First-principles data

formula; symmetry; case; functional; remark; result
aqueous-phase Si-C oxidation of Si(OH)F2-CH2SiH3 (cluster model of either SiC or SiCO) by HO2⁻; -; extra explicit H2O: 3, etchant: 1 mol/L, reaction type: multistep oxidation; ωB97M-V/SMD//B3LYP-D4; this method missed its lab check; "complexation free energy at 25 °C (reactant complex minus separated reactants) -23.9 kJ mol⁻¹; G(TS1) − G(separated reactants) for Si–O formation at 25 °C 11.7 kJ mol⁻¹; ΔG(separated reactants → intermediate adduct) at 25 °C -20.5 kJ mol⁻¹; ΔG of the product complex vs. separated reactants (25 °C) -347.7 kJ mol⁻¹"
amorphous In-Ga-O with In:Ga = 1:2; -; "In atom (bonded to 6 O; 2.55 Å from the defect) at interstitial H (charge +1; as a hydroxyl; nearest metals Ga at 2.4 Å, Ga at 2.5 Å, In at 2.5 Å, Ga at 2.6 Å and In at 2.8 Å)"; r2SCAN meta-GGA; "such values missed their lab check, which had only other elements; a learned potential made the glass"; "¹¹⁵In quadrupole coupling C_Q (eQV_zz/h) -219 MHz; electric field gradient asymmetry parameter 0.63"
a Ge dangling bond (backed by two Si and one Ge) near the interface of SiO2 on relaxed Si0.5Ge0.5(001); -; 1.4 Å into the Si0.5Ge0.5 from interface 1, total charge 0, reaction: Ge-F + H2O → Ge-OH + HF; r2SCAN meta-GGA; "one path at one site in one model; only H's modes are counted, with one too many at the saddle; not checked against measurements"; "zero-point energy contribution to the forward reaction barrier for hydrogen (¹H) 0.001 eV; zero-point correction to the forward migration or reaction barrier for ²H 0.001 eV; zero-point correction to the reverse barrier with hydrogen 0.032 eV; change in reverse barrier height due to zero-point energy, D case 0.023 eV; zero-point energy correction to the reaction energy, with hydrogen -0.032 eV; zero-point energy correction to the reaction energy, with deuterium -0.022 eV"
monoclinic ZrO2; P21/c; Nb on Zr's site next to Y on Zr's site, charge +1, spin 1/2, about C1 symmetry, nucleus: Nb with 7 O at 1.89 to 2.28 Å, part of the defect, 3.69 Å from the atom with the most spin; r2SCAN on HSE06 geometries; "transition-metal guests' couplings missed their lab check; in a test radical the isotropic part was over 25% off the all-electron value"; "⁹³Nb Fermi contact hyperfine coupling a_iso -2.32 MHz; axial part (A∥ − A_iso)/2 of the niobium-93 hyperfine tensor 0.31 MHz"
clean NiAl(110) surface; -; ordered monolayer of the thiol C11H24S (R-SH → RS* + ½ H2, R = undecyl), surface density 3.46 molecules per nm², 2 in each cell; optB88-vdW on rev-vdW-DF2 geometries; not checked against measurements; ΔE_rxn per molecule (vs uncoated surface + gas, negative if favourable) -2.40 eV
aqueous HCl etching of the Hf–O bond of Hf(OH)3-OY(OH)2(H2O) (cluster model of doped/mixed HfO2); -; microsolvated by 3 additional H2O, c(preassociated etchant) = 1 mol/L, entering ligand first adds to the metal center; ωB97M-V/SMD//B3LYP-D4; "this method missed its lab check; includes the metal's uptake of water; the metal may hold too few waters; forms with a further bridge, which can be much lower, were left out"; "ΔG_TS2 relative to the free reactants (Hf-O breaking, T = 25 °C) -103.2 kJ mol⁻¹; ΔG of the product complex vs. separated reactants (25 °C) -128.8 kJ mol⁻¹"
interstitial O near the Al2O3/Si(001) interface; -; 0.6 Å into the Si from interface 2, the lower (001) face of Si against Al2O3, bonded to 2 Si at charge 0, bonded to 2 Al at charge -2; HSE06 hybrid DFT; "one site in one model; one charge is only metastable; not converged with the cell's size; its depth differs with its charge; this method missed its lab check; includes rebonding"; total mass-weighted displacement, 0/-2 16.1 amu^½ Å
O-vacancy defect in a-In-Sn-Zn-O of metal composition In:Sn:Zn = 1:1:1 (atomic); -; mean across sites; r2SCAN meta-GGA; "a learned potential made the glass; probably too shallow; leaves out levels buried in the valence band, so may be too shallow; some of its traps are shallow in r2SCAN, and may ionise in a larger cell"; occupied KS defect level relative to the CBM, charge state 0 -0.35 eV
Sn monomer on bare AlN(10-10); -; -; rev-vdW-DF2; the same calculation in r2SCAN+rVV10 missed its lab check on metal adatoms; adsorption energy relative to the free atom (negative = bound) -2.845 eV
interstitial H near the Al2O3/Ge(001) interface; -; 0.0 Å into the amorphous Al2O3 from interface 2, the lower (001) face of Ge against Al2O3, bonded to 1 O at charge +1, bonded to 1 Ge at charge -1, Fermi level at the VBM of Ge, against H2 molecules; HSE06 hybrid DFT; "one site in one model; its depth differs with its charge; not checked against measurements"; formation energy for a defect charge of -1 0.93 eV
antipolar orthorhombic Pbca ZrO2 with a zinc cation fraction of 3.12% and a compensating oxygen-vacancy concentration of 1.56% of O sites; -; lattice-matched to the polar phase's (111) plane under -2% biaxial strain, own minimum-energy orientation, cation disorder from a single Zr31ZnO63 SQS; DFT-LDA; not checked against measurements; "minimum pseudocubic lattice parameter 4.961 Å; intermediate axis length of the pseudocubic unit cell 5.011 Å; maximum pseudocubic lattice parameter 5.168 Å"
amorphous In-Zn oxide (In:Zn = 1:5); -; "Zn atom (bonded to 5 O; to 4 O without the defect; 3.72 Å from the defect) at an O vacancy holding one H (charge -1; as H on metal; the missing O was bonded to 2 In and 2 Zn; nearest metals Zn at 1.8 Å, In at 2.3 Å, In at 2.4 Å, Zn at 2.7 Å and Zn at 3.6 Å)"; LAK on r2SCAN geometries; "such values missed their lab check; a learned potential made the glass; it may ionize in a larger cell; metals trap two of the electrons, and in HSE06 such forms are almost never as stable as charge +1"; ⁶⁷Zn C_Q 10.8 MHz
In dangling bond (backed by two P and one O) with added OH near the interface of HfO2 on In-terminated InP(001); -; 1.0 Å inside InP from interface 2, where its bottom cation-terminated (001) surface meets HfO2; r2SCAN meta-GGA; "one site in one model; the site was built around H, so may be tight; a lower structure may be missing; the passivant also bonds to other atoms; its depth differs with its charge; not checked against measurements"; "reaction energy for passivation exchanging atoms with gas-phase O2 and H2, Fermi level at mid-gap of InP, exothermic negative -2.38 eV; passivation ΔE (exothermic negative) for reaction with H2O giving off 1/2 H2, Fermi level at gap center of InP 0.10 eV"
substrate-free Hf0.5Zr0.5O2 film with a thickness of 2 cation layers, cut parallel to the (010) plane of the polar Pca21 crystal; -; polar axis: c, ordering: alternate Hf and Zr planes, adsorbates: none; PBEsol on r2SCAN+rVV10 geometries; "not checked against measurements; it may have no barrier to the lower form; only metastable"; surface energy σ (mean of both faces) 1.6 J m⁻²
zinc-blende SiGe; F-43m; Ag on Si's site, an ordered alloy, charge -1, spin 1, about C3v symmetry, nucleus: Ge with 3 Si at 2.36 to 2.37 Å and 1 Ag at 2.44 Å, 2.44 Å from the atom with the most spin; r2SCAN on HSE06 geometries; "the ground state is unsure; rough, as it's sensitive to the k-mesh; the isotropic part lacks core polarization"; "isotropic component of the germanium-73 hyperfine tensor 4.57 MHz; b(⁷³Ge) (hyperfine tensor with A∥ = a + 2b) 0.18 MHz"
amorphous AlN with one added Y atom; -; in charge state +3, E_F = (E_VBM + E_CBM)/2, averaged over the most favourable site per cell; r2SCAN meta-GGA; "not checked against measurements; a learned potential made the glass"; "solution energy relative to bulk Y 0.30 eV; formation energy with μ_Y set to the energy of an isolated Y atom -3.81 eV"
theta-Al2O3; C2/m; N on O's site next to a vacancy of Al, charge +1, spin 1/2, on the Al site with 4 O at a mean 1.77 Å and the O site with 3 Al at a mean 1.83 Å, about C1 symmetry, nucleus: O with 4 Al at 1.87 to 2.00 Å, 2.34 Å from the atom with the most spin; r2SCAN on HSE06 geometries; in a test radical the isotropic part was over 25% off the all-electron value; "isotropic ¹⁷O hyperfine constant A_iso -12.6 MHz; electron–nuclear dipolar coupling constant T for ¹⁷O (A∥ = A_iso + 2T) -5.04 MHz"
W(NH2)F5 + NH3 → W(NH2)2F4 + HF (gas-phase protonolysis); -; -; ωB97M-V//ωB97X-D3(BJ) (ωB97X-V for some structures); -; "Eckart tunneling coefficient of the highest-lying transition state at 100 °C 1; Eckart tunneling coefficient of the highest-lying transition state at 200 °C 1; Eckart tunneling coefficient of the highest-lying transition state at 300 °C 1; Eckart tunneling coefficient of the highest-lying transition state at 400 °C 1"
the reaction Pt(CH3)3(Cp)* → Pt(cyclo[CCHCHCHCH])(CH3)3* + H* on Si-terminated PtSi(011) (axes b < a < c) precovered with 17.7 Pt per nm²; -; 1.58 nm² cell; rev-vdW-DF2; "this method missed its lab check on clean surfaces' barriers; the surface itself rearranges; the clean surface was searched harder than the layer; it binds differently on the clean surface"; transition-state destabilisation relative to the clean surface, both energies referenced to the gas (positive = less stable) -0.74 eV
bulk GaSb (F-43m) in which 3.12% of the antimony sites are occupied by germanium (impurity density 5.5×10²⁰ cm⁻³); -; neutral dopants in a periodic supercell, lattice constants fixed at the undoped r2SCAN+rVV10 values, without SOC; LAK on r2SCAN geometries; not checked against measurements; "E_F depth below E_V (undoped host in the RBA, same hole density p) 0.255 eV; DOS(E_F) of the pristine host under equivalent rigid-band hole doping 3.4e+21 per eV per cm³"
dissociation of adsorbed Hf(NH)F2 into adsorbed HfNF2 and H on the Hf/N-terminated HfN(100) surface; -; -; harmonic transition-state theory on RPBE//rev-vdW-DF2; the barrier may be too low, as DFT didn't follow the whole path; "log10(k_1/s⁻¹), forward step, T = 200 °C -0.6; log10(k_1/s⁻¹), forward step, T = 300 °C 1.6; log10(k_1/s⁻¹), forward step, T = 400 °C 3.2; log10 of the reverse reaction rate per site in s⁻¹ at unit coverages and 300 °C 4.1"
polar orthorhombic (Pca21) HfO2 with Be on 3.12% of the cation sites and compensating vacancies on 1.56% of the O sites; -; (111) film at +2% biaxial strain, one quasi-random Hf31BeO63 cell, uniform polarization reversal with the polar and spacer layers swapping roles; r2SCAN meta-GGA; "not checked against measurements; another path to the same state is lower"; activation barrier for ferroelectric switching 45.5 meV per formula unit
Ga dangling bond (backed by two As and one O) with added F near the interface of Al2O3 on Ga-terminated GaAs(001); -; 0.7 Å into GaAs from interface 1 (cation-terminated top (001) face of GaAs, in contact with Al2O3); HSE06 hybrid DFT; "one site in one model; the site was built around H, so may be tight; a lower structure may be missing; the passivant also bonds to other atoms; not checked against measurements"; "binding energy with respect to atomic F (positive = exothermic binding), q = 0 → 0 5.76 eV; binding energy relative to an isolated F atom (positive if bound) with the Fermi level at the valence band maximum of GaAs 4.61 eV; BE w.r.t. free F atom (positive = bound, midgap E_F in GaAs) 5.23 eV; fluorine binding energy referenced to the isolated atom in the n-type limit (Fermi energy at the CBM of GaAs, positive if favorable) 5.62 eV"
vapor-phase oxidative addition (OA) step Rh(CH2CHCH2)(CO)2 + HF → RhH(CH2CHCH2)F(CO)2; -; -; transition-state theory with Eckart tunneling on PBE0-D3(BJ)//ωB97X-D3(BJ); "the same calculation in ωB97M-V missed its lab check on rates; may be far slower at low pressure"; "log₁₀ of the second-order rate constant (cm³ molecule⁻¹ s⁻¹) in the infinite-pressure limit at 100 °C -34.7; log₁₀ of the second-order rate constant (cm³ molecule⁻¹ s⁻¹) in the infinite-pressure limit at 200 °C -30.1; log₁₀ of the second-order rate constant (cm³ molecule⁻¹ s⁻¹) in the infinite-pressure limit at 300 °C -27.1; log₁₀ of the second-order rate constant (cm³ molecule⁻¹ s⁻¹) in the infinite-pressure limit at 400 °C -24.9"